ωB97M-V/SMD//B3LYP-D4 run on aqueous cleavage of the Si-N bond of Si(NH2)2(OH)-NHSiH3 (a cluster model of silicon nitride) by NH2OH (by its O), 3 further explicit waters, etchant at 1 mol/L, associative path (remark: this method missed its lab check; probably overstates the barrier, as another protonated group would leave first; ωB97M-V's Si-N barriers are far below those from measured etch rates) finished: gas-phase electronic part of the Gibbs energy barrier at 25 °C = 79.4 kJ/mol, continuum solvation part of the Gibbs energy barrier at 25 °C = -6.8 kJ/mol, zero-point part of the Gibbs energy barrier at 25 °C = -10.4 kJ/mol, thermal enthalpy part of the Gibbs energy barrier at 25 °C = -2.4 kJ/mol, entropic (-TΔS) part of the Gibbs energy barrier at 25 °C = 3.5 kJ/mol
ωB97M-V/SMD//B3LYP-D4 run on aqueous cleavage of the Si-C bond of Si(OH)3-C≡CH (a cluster model of a low-k film, as made or after a plasma) by F⁻, 3 further explicit waters, etchant at 1 mol/L, associative path (remark: this method missed its lab check; B3LYP-D4 and ωB97M-V disagree, so the saddle may be misplaced) finished: gas-phase electronic part of the Gibbs energy barrier at 25 °C = -108.2 kJ/mol, continuum solvation part of the Gibbs energy barrier at 25 °C = 82.3 kJ/mol, zero-point part of the Gibbs energy barrier at 25 °C = 13.5 kJ/mol, thermal enthalpy part of the Gibbs energy barrier at 25 °C = -4.5 kJ/mol, entropic (-TΔS) part of the Gibbs energy barrier at 25 °C = 64.2 kJ/mol
ωB97M-V/SMD//B3LYP-D4 run on attack of F⁻(aq) that cleaves the Y–O linkage in Y(OH)₂(H₂O)–OSi(OH)₃ (a molecular model of yttrium silicate), 3 further explicit waters, etchant at 1 mol/L, a path on which the metal first binds the new group (remark: this method missed its lab check; rough, as its top isn't a saddle; the metal has fewer neighbors than in many solids, so may react far more easily than its film; the metal may hold too few waters; ωB97M-V's barriers on metals are below measured ones; forms with a further bridge, which can be much lower, were left out) finished: gas-phase electronic part of the Gibbs energy barrier at 25 °C = 52.2 kJ/mol, continuum solvation part of the Gibbs energy barrier at 25 °C = -13.6 kJ/mol, zero-point part of the Gibbs energy barrier at 25 °C = -0.4 kJ/mol, thermal enthalpy part of the Gibbs energy barrier at 25 °C = -3.4 kJ/mol, entropic (-TΔS) part of the Gibbs energy barrier at 25 °C = 6.7 kJ/mol
ωB97M-V/SMD//B3LYP-D4 run on aqueous cleavage of the As-O bond of As(OH)2-OAs(OH)2 (a cluster model of the native oxide of a III-V compound of As) by HCl, 3 further explicit waters, etchant at 1 mol/L, its parts already together, direct path with no adduct (remark: this method missed its lab check) finished: gas-phase electronic part of the Gibbs energy barrier at 25 °C = -32.3 kJ/mol, continuum solvation part of the Gibbs energy barrier at 25 °C = 42.3 kJ/mol, zero-point part of the Gibbs energy barrier at 25 °C = -5.0 kJ/mol, thermal enthalpy part of the Gibbs energy barrier at 25 °C = 5.5 kJ/mol, entropic (-TΔS) part of the Gibbs energy barrier at 25 °C = 41.7 kJ/mol
ωB97M-V/SMD//B3LYP-D4 run on Si–C bond cleavage by aqueous F⁻ in the low-k organosilicate cluster model SiF₃-CH₃, no further explicit waters, etchant at 1 mol/L, associative path (remark: this method missed its lab check; rough, as its top isn't a saddle; B3LYP-D4 and ωB97M-V disagree, so the saddle may be misplaced; with so few waters the separated reactants lie too high, so the etchant seems too reactive) finished: gas-phase electronic part of the Gibbs energy barrier at 25 °C = 306.5 kJ/mol, continuum solvation part of the Gibbs energy barrier at 25 °C = -42.0 kJ/mol, zero-point part of the Gibbs energy barrier at 25 °C = -13.5 kJ/mol, thermal enthalpy part of the Gibbs energy barrier at 25 °C = 3.4 kJ/mol, entropic (-TΔS) part of the Gibbs energy barrier at 25 °C = -9.1 kJ/mol
ωB97M-V/SMD//B3LYP-D4 run on Si-O bond breaking (Sn silicate cluster: Si(OH)₃-OSn(OH)₃, etchant: HF + H₃O⁺, solvent: water), 3 further explicit waters, etchant at 1 mol/L, its parts already together, associative path (remark: this method missed its lab check; the metal has fewer neighbors than in many solids, so may react far more easily than its film; the metal may hold too few waters; forms with a further bridge, which can be much lower, were left out) finished: gas-phase electronic part of the Gibbs energy barrier at 25 °C = 39.4 kJ/mol, continuum solvation part of the Gibbs energy barrier at 25 °C = -9.7 kJ/mol, zero-point part of the Gibbs energy barrier at 25 °C = 7.7 kJ/mol, thermal enthalpy part of the Gibbs energy barrier at 25 °C = -5.0 kJ/mol, entropic (-TΔS) part of the Gibbs energy barrier at 25 °C = 11.4 kJ/mol
ωB97M-V/SMD//B3LYP-D4 run on the aqueous cleavage of the Ge-H bond of Ge(SiH3)F2-H (a cluster model of SiGe) by HF, 3 further explicit waters, etchant at 1 mol/L, associative path (remark: this method missed its lab check; ωB97M-V's barriers for Ge and SiGe are far above those from measured etch rates) finished: gas-phase electronic part of the Gibbs energy barrier at 25 °C = 60.5 kJ/mol, continuum solvation part of the Gibbs energy barrier at 25 °C = 13.2 kJ/mol, zero-point part of the Gibbs energy barrier at 25 °C = -3.3 kJ/mol, thermal enthalpy part of the Gibbs energy barrier at 25 °C = 2.0 kJ/mol, entropic (-TΔS) part of the Gibbs energy barrier at 25 °C = 46.4 kJ/mol
ωB97M-V/SMD//B3LYP-D4 run on aqueous cleavage of the Si-O bond of Si(C2H5)(OH)2-OSiH3 (a cluster model of a low-k film or a silane's monolayer) by HF2⁻, 3 further explicit waters, etchant at 1 mol/L, associative path (remark: this method missed its lab check; a lower path may exist) finished: gas-phase electronic part of the Gibbs energy barrier at 25 °C = -107.5 kJ/mol, continuum solvation part of the Gibbs energy barrier at 25 °C = 91.6 kJ/mol, zero-point part of the Gibbs energy barrier at 25 °C = 16.9 kJ/mol, thermal enthalpy part of the Gibbs energy barrier at 25 °C = -4.6 kJ/mol, entropic (-TΔS) part of the Gibbs energy barrier at 25 °C = 64.7 kJ/mol
ωB97M-V/SMD//B3LYP-D4 run on aqueous oxidation of the Si-Si bond of Si(AsH2)(SiH3)(OH)-SiH3 (a cluster model of silicon with arsenic) by peracetic acid, 3 further explicit waters, etchant at 1 mol/L, multistep oxidation (remark: this method missed its lab check) finished: gas-phase electronic part of the Gibbs energy barrier at 25 °C = 20.0 kJ/mol, continuum solvation part of the Gibbs energy barrier at 25 °C = 1.8 kJ/mol, zero-point part of the Gibbs energy barrier at 25 °C = 6.2 kJ/mol, thermal enthalpy part of the Gibbs energy barrier at 25 °C = -2.8 kJ/mol, entropic (-TΔS) part of the Gibbs energy barrier at 25 °C = 61.9 kJ/mol
ωB97M-V/SMD//B3LYP-D4 run on aqueous Ti-O scission with the HF/H₃O⁺ pair as the etchant (Ti(OH)₃-OTi(OH)₃ cluster for TiO₂), 3 further explicit waters, etchant at 1 mol/L, its parts already together, a path on which the metal first binds the new group (remark: this method missed its lab check; the metal has fewer neighbors than in many solids, so may react far more easily than its film; the metal may hold too few waters; ωB97M-V's barriers on metals are below measured ones; forms with a further bridge, which can be much lower, were left out) finished: gas-phase electronic part of the Gibbs energy barrier at 25 °C = 74.1 kJ/mol, continuum solvation part of the Gibbs energy barrier at 25 °C = -15.6 kJ/mol, zero-point part of the Gibbs energy barrier at 25 °C = -7.1 kJ/mol, thermal enthalpy part of the Gibbs energy barrier at 25 °C = -1.8 kJ/mol, entropic (-TΔS) part of the Gibbs energy barrier at 25 °C = 3.3 kJ/mol
ωB97M-V/SMD//B3LYP-D4 run on aqueous cleavage of the B-O bond of [B(OH)F2-OSiH3]⁻ (a cluster model of borosilicate glass) by HF with H3O⁺, 3 further explicit waters, etchant at 1 mol/L, its parts already together, dissociative path (remark: this method missed its lab check) finished: gas-phase electronic part of the Gibbs energy barrier at 25 °C = 36.3 kJ/mol, continuum solvation part of the Gibbs energy barrier at 25 °C = 13.6 kJ/mol, zero-point part of the Gibbs energy barrier at 25 °C = -4.1 kJ/mol, thermal enthalpy part of the Gibbs energy barrier at 25 °C = 3.3 kJ/mol, entropic (-TΔS) part of the Gibbs energy barrier at 25 °C = -7.1 kJ/mol
ωB97M-V/SMD//B3LYP-D4 run on the aqueous cleavage of the Hf-O bond of Hf(OH)3-OSi(OH)3 (a cluster model of a silicate of Hf) by HF with H3O⁺, 3 further explicit waters, etchant at 1 mol/L, its parts already together, a path on which the metal first binds the new group (remark: this method missed its lab check; the metal has fewer neighbors than in many solids, so may react far more easily than its film; the metal may hold too few waters; ωB97M-V's barriers on metals are below measured ones; forms with a further bridge, which can be much lower, were left out) finished: gas-phase electronic part of the Gibbs energy barrier at 25 °C = 99.7 kJ/mol, continuum solvation part of the Gibbs energy barrier at 25 °C = -51.6 kJ/mol, zero-point part of the Gibbs energy barrier at 25 °C = 4.9 kJ/mol, thermal enthalpy part of the Gibbs energy barrier at 25 °C = -6.2 kJ/mol, entropic (-TΔS) part of the Gibbs energy barrier at 25 °C = 15.9 kJ/mol
ωB97M-V/SMD//B3LYP-D4 run on aqueous-phase scission of the gallium–oxygen bond in Ga(OH)F(H₂O)-OGa(OH)₂(H₂O) (a molecular model for Ga₂O₃) by the OH⁻ ion, 3 further explicit waters, etchant at 1 mol/L, hydrolysis (remark: this method missed its lab check; the metal has fewer neighbors than in many solids, so may react far more easily than its film; the metal may hold too few waters; ωB97M-V's barriers on metals are below measured ones; forms with a further bridge, which can be much lower, were left out) finished: gas-phase electronic part of the Gibbs energy barrier at 25 °C = 18.0 kJ/mol, continuum solvation part of the Gibbs energy barrier at 25 °C = 4.3 kJ/mol, zero-point part of the Gibbs energy barrier at 25 °C = -2.4 kJ/mol, thermal enthalpy part of the Gibbs energy barrier at 25 °C = -2.7 kJ/mol, entropic (-TΔS) part of the Gibbs energy barrier at 25 °C = 5.6 kJ/mol
ωB97M-V/SMD//B3LYP-D4 run on aqueous cleavage of the Al-N bond of [Al(OH)3-NH2]⁻ (a cluster model of AlN in an alkali) by acid hydrolysis with H3O⁺, 3 further explicit waters, etchant at 1 mol/L, hydrolysis (remark: this method missed its lab check; the metal has fewer neighbors than in many solids, so may react far more easily than its film; the metal may hold too few waters; ωB97M-V's barriers on metals are below measured ones) finished: gas-phase electronic part of the Gibbs energy barrier at 25 °C = 12.7 kJ/mol, continuum solvation part of the Gibbs energy barrier at 25 °C = 32.6 kJ/mol, zero-point part of the Gibbs energy barrier at 25 °C = -11.5 kJ/mol, thermal enthalpy part of the Gibbs energy barrier at 25 °C = 2.3 kJ/mol, entropic (-TΔS) part of the Gibbs energy barrier at 25 °C = -7.1 kJ/mol
ωB97M-V/SMD//B3LYP-D4 run on aqueous cleavage of the Si-O bond of SiF3-OB(OH)3⁻ (a cluster model of borosilicate glass) by F⁻, 3 further explicit waters, etchant at 1 mol/L, associative path (remark: this method missed its lab check; continuum solvation is poor at so high a charge) finished: gas-phase electronic part of the Gibbs energy barrier at 25 °C = 93.3 kJ/mol, continuum solvation part of the Gibbs energy barrier at 25 °C = -43.2 kJ/mol, zero-point part of the Gibbs energy barrier at 25 °C = -9.4 kJ/mol, thermal enthalpy part of the Gibbs energy barrier at 25 °C = -6.8 kJ/mol, entropic (-TΔS) part of the Gibbs energy barrier at 25 °C = 15.7 kJ/mol
ωB97M-V/SMD//B3LYP-D4 run on HF₂⁻ attack on SiH₂(GeH₃)–H (molecular model of SiGe) in water with rupture of the Si–H bond, 3 further explicit waters, etchant at 1 mol/L, associative path (remark: this method missed its lab check) finished: gas-phase electronic part of the Gibbs energy barrier at 25 °C = -19.2 kJ/mol, continuum solvation part of the Gibbs energy barrier at 25 °C = 45.5 kJ/mol, zero-point part of the Gibbs energy barrier at 25 °C = 0.6 kJ/mol, thermal enthalpy part of the Gibbs energy barrier at 25 °C = 1.9 kJ/mol, entropic (-TΔS) part of the Gibbs energy barrier at 25 °C = 44.3 kJ/mol